Simulation summary

Compound & Space group & Method & Remark & Hole mass (harmonic mean over directions) [m_e] \\
\hline
HfSiO$_{4}$ & I4$_{1}$md, no. 109 & DFT-PBEsol & - & 1.745 \\
Hf$_{2}$O$_{2}$STe & P2$_{1}$, no. 4 & DFT (LDA) & - & 0.541 \\
In2HfSiO7 & Cm & DFT-PBE & doubtful & 3.094 \\
Zn$_{4}$TeSe$_{2}$S & P-42m, no. 111 & PBEsol+D3(BJ) & - & 0.228 \\